Calculated properties

[r²SCAN, with independent particles] ScInTe3 in R3m, gap: own: largest principal refractive index in the long-wavelength limit = 3.22, Wemple–DiDomenico oscillator energy = 3.0 eV